DFT results

Q: What does transition-state theory with Eckart tunneling on PW6B95-D3(BJ)//ωB97X-D3(BJ) give for the gas-phase formation of RhI(CO)$_{2}$ and CH$_{3}$CHCH$_{2}$ from Rh(CH$_{2}$CHCH$_{2}$)(CO)$_{2}$ and HI by protonolysis (remark: the same calculation in ωB97M-V missed its lab check on rates)?
A: The common logarithm of the high-pressure limiting rate coefficient in cm³ molecule⁻¹ s⁻¹ at 100 °C is -17.7, the common logarithm of the high-pressure limiting rate coefficient in cm³ molecule⁻¹ s⁻¹ at 200 °C is -16.9, the common logarithm of the high-pressure limiting rate coefficient in cm³ molecule⁻¹ s⁻¹ at 300 °C is -16.4 and the common logarithm of the high-pressure limiting rate coefficient in cm³ molecule⁻¹ s⁻¹ at 400 °C is -16.0.

Task: estimate the LAK on r²SCAN geometries result for an In atom (bonded to 6 O; 3.36 Å from the defect) (the lower in coupling of 2 such) at an O vacancy holding two H (charge 0; as two H on metals; the missing O was bonded to 2 Ga and 1 Zn; nearest metals Ga at 1.9 Å, Zn at 2.1 Å, Ga at 2.2 Å, In at 3.4 Å and Ga at 3.7 Å) in amorphous InGaZnO4 of low density (5.24 g/cm³) (remark: such values missed their lab check, which had only other elements; a learned potential made the glass).
Answer: C_Q(¹¹⁵In) -273 MHz

Task: estimate the CCSD(T)//ωB97X-D3(BJ) result for the gas-phase dissociative electron attachment e⁻ + AlMe3(PH3) → AlMe2(PH3)⁻ + CH3 (remark: not checked against measurements).
Answer: E$_{th}$ (thermochemical, 0 K) 2.87 eV

Q: What does PBE0-D3(BJ) give for gaseous Cu(OMe)?
A: The d_Cu-O (central atom-ligand bond) is 1.766 Å, the partial charge on the central Cu from IAO population analysis is 0.59 e and the central-atom Cu charge from Bader charge analysis is 0.56 e.

Q: What does binary-encounter-Bethe (BEB) theory on Hartree-Fock orbitals with an ωB97M-V threshold give for gaseous SiH(NHMe) (name: hydrido(methylamido)silicon) (remark: not checked against measurements)?
A: The total electron-impact ionization cross section at 10 eV is 0.394 Å², the total electron-impact ionization cross section at 12 eV is 1.08 Å², the total electron-impact ionization cross section at 15 eV is 2.18 Å², the total electron-impact ionization cross section at 20 eV is 4.16 Å², the total electron-impact ionization cross section at 30 eV is 6.90 Å² and the total electron-impact ionization cross section at 50 eV is 8.86 Å².

Task: estimate the r²SCAN+rVV10 result for a freestanding Hf$_{0.5}$Zr$_{0.5}$O$_{2}$ membrane with (001) faces and 6 cation layers, derived from the polar oIII polymorph (Pca2_1) (polar axis c, Hf and Zr in alternate planes, 1×2 cell, with 2 × (OH⁻ added on the positive face and H⁺ added on the negative face), doped with 1 Ti for Hf per 53 Å² cell, dopants in the outermost cation layer at the polarization's negative face) (remark: not checked against measurements; sensitive to the arrangement of H).
Answer: vacuum-level offset of the doped film minus that of the undoped film (positively polarized surface relative to negatively polarized surface) -1.32 eV

Q: What does r²SCAN + spin-orbit coupling + Boltzmann transport with a constant mean free path give for monoclinic Sc$_{3}$RuC$_{4}$ in C2/m (r²SCAN geometry, b < c < a setting) (remark: not checked against measurements)?
A: The orbital contribution to the transverse MR ratio (3-axis avg., B·λ = 100 T·nm) is 1.6 %, the orbital contribution to the transverse MR ratio (3-axis avg., B·λ = 1000 T·nm) is 52 %, the orbital Δρ/ρ (B ∥ I, three-axis average, Bℓ = 100 T nm) is 0.67 % and the orbital Δρ/ρ (B ∥ I, three-axis average, Bℓ = 1000 T nm) is 14 %.

Q: What does transition-state theory on r²SCAN+rVV10 give for the reaction [C4H7O]* + HfI4 → I* + [C4H7O]HfI3* at a full inhibitor layer of butanal (bound by butanal → C4H7O* + ½ H2; 3.8 per nm²) on Ru(0001) (clean surface) (A = 1.57 nm², P = 10 Pa) (remark: not checked against measurements; from a constrained structure, not a true saddle; the top may be a constrained point on the way into the layer; with estimated vibrations)?
A: The activation energy of the reaction from the adsorbed state, from the local Arrhenius slope at 250 °C is 0.32 eV, the log10 of the prefactor of the reaction from the adsorbed state in s⁻¹ at 250 °C is 13.0, the log10 of the forward rate constant from the adsorbed state (s⁻¹) at 250 °C is 9.9, the log10 of the rate constant of the reverse reaction in s⁻¹ at 250 °C is -0.6 and the log10(r$_{fwd}$ / s⁻¹) per site at 250 °C, reverse reaction neglected is 1.0.

Task: estimate the HISS result for an N vacancy near the interface of pseudomorphic Al0.25Ga0.75N on GaN(0001) (1.6 Å into the Al0.25Ga0.75N from interface 2, the N face, (000-1), of GaN against Al0.25Ga0.75N, at a site bonded to 1 Al + 3 Ga) (remark: one site in one model; a metastable level in HSE06; the same calculation in HSE06 missed its lab check).
Answer: (+3/+2) charge transition level above the VBM of GaN 0.89 eV and (+2/+1) charge transition level above the VBM of GaN 0.83 eV

Task: estimate the r²SCAN+rVV10 result for In_Ga point defect in suspended monolayer GaSe.
Answer: stable charge state at midgap Fermi level 0.00 e

Task: estimate the hybrid DFT (HSE06) result for F_O in amorphous In-Ga oxide (In:Ga = 1:2) (O site, defect-free cell: d(O–Ga) = 1.85, 2.21 Å, d(O–In) = 2.12, 2.19 Å) (remark: a learned potential made the glass; not checked against measurements; one site in one model).
Answer: reaction energy for filling the oxygen vacancy with ½F$_{2}$ (charge state 0 → +1, Fermi level at the CBM, negative if favorable) -4.01 eV and reaction energy for filling the oxygen vacancy with ½F$_{2}$ (charge state +2 → +1, Fermi level at the CBM, negative if favorable) -4.86 eV

Task: estimate the ωB97X-D3(BJ) result for gaseous Al(NHSiH2NHSiH2CH3)(CH3)2.
Answer: electric dipole magnitude 2.13 D

Task: estimate the DD-PBE0 on HSE06 geometries result for N on O's site next to interstitial H in HfSiO4 in I41/amd (charge -1, spin 1/2, about C1 symmetry, nucleus: O with 1 Si at 1.61 Å and 2 Hf at 2.18 Å, 2.18 Å from the atom with the most spin) (remark: this charge is never the stable one; the sign means little, as η is near 1).
Answer: C$_{Q}$(¹⁷O) -2.74 MHz

Q: What does RPBE//rev-vdW-DF2 give for the (101) facet of tetragonal diplatinum silicide in I4/mmm (outer planes as cut: Pt/Si/Pt/Pt at depths of 0.0/0.8/1.7/3.3 Å, axes: 4.0 × 4.0 × 6.0 Å) (remark: not checked against measurements)?
A: The work function Φ is 4.81 eV.
As measured, Pt2Si (I4/mmm) has a work function of 5.6 eV.

Task: estimate the r²SCAN+rVV10 result for a capacitor at V = 0 (film: wurtzite Zn$_{0.67}$Mg$_{0.33}$O (0001), both electrodes: TiN (111) with N termination) (TiN in the rock-salt structure constrained to the film's in-plane cell, ordered alloy 8 cationic layers thick with minority cations along zigzag chains, one domain, sharp interfaces, polarization directed away from the electrode next to the first layer) (remark: not checked against measurements; the electrode is strained by up to 6.1%; an electrode reconstructed).
Answer: mean net Bader charge on the cations of cation layer 1 1.40 e, mean net Bader charge on the cations of cation layer 2 1.41 e, mean net Bader charge on the cations of cation layer 3 1.41 e, mean net Bader charge on the cations of cation layer 4 1.41 e, mean net Bader charge on the cations of cation layer 5 1.41 e and mean net Bader charge on the cations of cation layer 6 1.41 e

Task: estimate the HISS result for an O vacancy near the interface of orthorhombic Hf0.5Zr0.5O2(100) on amorphous SiO2 (5.8 Å into the amorphous SiO2 from interface 2, at a site bonded to 2 Si) (remark: one site in one model; the same calculation in HSE06 missed its lab check).
Answer: (+2/0) charge transition level above the VBM of orthorhombic Hf$_{0.5}$Zr$_{0.5}$O$_{2}$ 1.65 eV

Q: What does r²SCAN+rVV10 give for an SnS-type monolayer of SnSe (at -4% biaxial strain, uniform polarization reversal at fixed lattice, s is the path length over all atoms) (remark: not checked against measurements)?
A: The metal-atom polar displacement along the armchair axis (s = 0.06 Å) is 0.21 Å, the metal-atom polar displacement along the armchair axis (s = 0.14 Å) is 0.14 Å, the metal-atom polar displacement along the armchair axis (s = 0.21 Å) is 0.07 Å, the metal-atom polar displacement along the armchair axis (s = 0.27 Å) is 0.01 Å and the metal-atom polar displacement along the armchair axis (s = 0.34 Å) is 0.00 Å.

Q: What does r²SCAN-D4//rev-vdW-DF2 give for solid Gd(iPr-guan)3 (molecular crystal, space group P-1, 2 formula units per primitive cell) (remark: the same calculation in rev-vdW-DF2 missed its lab check on differences between like compounds)?
A: The energy of sublimation in the static-lattice approximation is 132.4 kJ/mol, the Δ$_{sub}$H at 298 K is 129.1 kJ/mol and the D4 vdW part of the vibrationless sublimation energy is 100.7 kJ/mol.

Q: What does CCSD(T)//ωB97X-D3(BJ) give for the gas-phase ligand exchange Al(CH3)2Cl + AlH3 → AlH(CH3)2 + AlH2Cl (remark: not checked against measurements)?
A: The enthalpy change from reactants to products at 298 K is 8.8 kJ/mol.

Task: estimate the ωB97M-V//ωB97X-D3(BJ) result for the gas-phase dissociation SnPhCl3⁺ → SnCl3⁺ + Ph (remark: not checked against measurements).
Answer: fragmentation energy at 0 K 2.51 eV

Q: What does HSE06-D3(BJ)//r²SCAN+rVV10 with a CCSD(T) cluster correction give for the reaction SiH3(g) + H* → SiH4(g) (abstraction by a radical) at a surface Si atom at a step's edge on H-covered Si(001)-2×1 with unrebonded SB steps (4.73 nm² cell) (remark: not checked against measurements; the surface has already gained unpaired spins)?
A: The ΔE$_{ads}$ before reaction (negative if bound) is -0.29 eV.

Task: estimate the r²SCAN+rVV10//rev-vdW-DF2 result for the reaction Mo(CH2CHCH2)Cp(CO)2* → Mo(cyclo[CCHCHCHCH])(CH2CHCH2)(CO)2* + H* on Mo(110) precovered with 2.9 CH2CHCH2 per nm² (slab area 1.75 × 10⁻¹⁴ cm² per cell) (remark: the same calculation in rev-vdW-DF2 missed its lab check on clean surfaces' barriers; the layer rearranges into a higher form than its reference, and a lower one may exist; the search may have missed a lower arrangement of the layer).
Answer: E$_{TS}$ relative to the gas-phase reactant -1.64 eV and coverage-induced shift of the transition-state energy from its clean-surface value, both relative to the gas phase 3.01 eV

Q: What does r²SCAN ΔSCF on r²SCAN+rVV10 geometries give for a Cl atom (bonded to Ge of the surface) of reacted SiHCl3 (split into Cl2HSi (on Ge) and Cl (on Ge)) on p(2×2) asymmetric-dimer reconstruction of clean Ge(100) (adsorbed at an areal density of 0.78/nm²) (remark: not checked against measurements; other products may be lower)?
A: The ΔE$_{B}$(Cl 2p3/2) relative to Si-bonded Cl in SiHCl$_{3}$ gas is -3.47 eV, the ΔBE_initial(Cl 2p3/2) vs. Cl bonded to Si in SiHCl$_{3}$(g) is -1.02 eV and the final-state effect on the Cl 2p3/2 core-electron binding energy shift from Cl bonded to Si in gaseous SiHCl$_{3}$ is -2.45 eV.

Task: estimate the RPBE//rev-vdW-DF2 result for the dissociation step *COH → *OH + *C on the (211) facet of Ir.
Answer: forward activation barrier from the adsorbed reactant 1.58 eV

Task: estimate the hybrid DFT (HSE06) result for near-interfacial O_i defect in an a-SiO$_{2}$/a-InGaZnO$_{4}$ stack (2.9 Å into the amorphous InGaZnO4 from interface 2, bonded to 2 O + 1 Zn at charge +2, bonded to 1 In + 1 Si + 2 Zn at charge -2) (remark: one site in one model; its depth differs with its charge).
Answer: total spin magnetization in charge state +1 1 μB, O–O bond length, the shortest bond of the O atom, in charge state +1 1.303 Å, atomic charge of O in the intrinsic atomic orbital basis, charge state +1 -0.27 e and largest atomic Hirshfeld spin population, on O, charge state +1 0.55 μB

Task: estimate the r²SCAN+rVV10 result for the reaction C3H9Si* + H2O → C3H10OSi + H* at a full inhibitor layer of (dimethylamino)trimethylsilane (bound by SiMe3(NMe2) + H* → SiC3H9* + C2H7N; 2.7 per nm²) on amorphous Al2O3 with 7.2 OH per nm² (1.11 nm² cell) (remark: one patch of a glass that a learned potential made; the slab has a lower form).
Answer: length of the new H-O bond in the product (shorter of two) 0.96 Å and length of the new H-O bond in the product (longer of two) 0.98 Å

Q: What does PBE0-D3(BJ) give for the gas-phase reaction NiHBr → Ni + HBr (remark: not checked against measurements; the saddle lies below the separated products)?
A: The single-step enthalpy barrier at 298 K is 155.9 kJ/mol and the activation entropy ΔS‡ at T = 298 K and p = 1 bar for a single step is 0 J/(mol K).

Task: estimate the B2GP-PLYP-D3(BJ)//ωB97X-D3(BJ) result for the gas-phase dissociative ionization e⁻ + SiF2(NEtMe) → SiF2⁺ + NEtMe + 2 e⁻ (remark: not checked against measurements).
Answer: E$_{th}$ (thermochemical, 0 K) 12.72 eV

Task: estimate the r²SCAN-D4//ωB97X-D3(BJ) result for the gas-phase dissociative electron attachment e⁻ + IrCp(CO)(PF3) → Ir(CO)(PF3) + Cp⁻ (remark: not checked against measurements).
Answer: E$_{th}$ (thermochemical, 0 K) 2.58 eV

Task: estimate the HSE06 on r²SCAN geometries result for a Ga atom (bonded to 4 O; 3.73 Å from the defect) at interstitial H (charge +1; as a hydroxyl; nearest metals Ga at 2.4 Å, Ga at 2.5 Å, Ga at 2.6 Å, Ga at 2.7 Å and Ga at 3.2 Å) in Ga$_{2}$O$_{3}$ (amorphous) (remark: such values missed their lab check; a learned potential made the glass).
Answer: NQCC C_Q for Ga-71 -16.4 MHz

Q: What does hybrid DFT (HSE06) give for the Si vacancy in α-quartz silica (charge -3, spin 1/2, about C1 symmetry, nucleus: O with 2 Si at 1.61 to 1.62 Å, part of the defect, 3.55 Å from the atom with the most spin) (remark: HSE06, which gave the structure, may spread the hole too far)?
A: The principal component of A(¹⁷O) with the smallest absolute value is -0.25 MHz, the intermediate-magnitude principal value of the ¹⁷O hyperfine tensor is 0.26 MHz, the largest-magnitude principal value of the ¹⁷O hyperfine tensor is 0.31 MHz and the core spin-polarisation contribution to A$_{iso}$(¹⁷O) is -0.02 MHz.

Q: What does CCSD(T)//ωB97X-D3(BJ) give for the gas-phase dissociation Ga(OiPr) → Ga + OiPr (remark: not checked against measurements)?
A: The bond dissociation energy at 0 K is 4.24 eV.